First-principles data

At the GLLB-SC level, PbSi₅C₆ (space group Pmm2, orthorhombic) (remark: doubtful) shows an effective mass of electrons of 0.40 mₑ.
At the r2SCAN+D3(BJ) level, HfZrS4 (space group P-3m1) (+2.25% biaxial strain in the (0001) plane) shows an energy relative to the unstrained structure of 11.52 meV/atom and a half-trace of the in-plane stress tensor (compression negative) of 3.620 GPa.
At the GGA-PBEsol level, η-Ti₃N₂ (remark: without LO-TO splitting) shows a highest Γ-point phonon frequency of 562 cm^-1.
According to LDA, MoCo₂ (space group Cmcm, orthorhombic) (at 15 gigapascals) has a DOS within ~0.2 eV of EF of 1.068 states/eV per atom.
At the SOGGA level, In₂GaAl₃P₆ (space group P3m1, trigonal) shows an E_form of -0.32 eV atom⁻¹.
According to r2SCAN+rVV10, SrPb2O2Cl2 (space group C2/m) has an effective mass of electrons of 0.57 mₑ.
According to SevenNet-0 (machine-learned potential), Ta₂TiB₆ (space group P6/mmm, hexagonal) has an E_form of -0.86 eV atom⁻¹.
According to PET-OMAD-S (machine-learned potential), CdCN2 (space group R-3m) (+1.2% shear strain between [11-20] and [1-100]) has a min. optical phonon freq. at Γ (imag. as negative) of 189.8 cm^-1.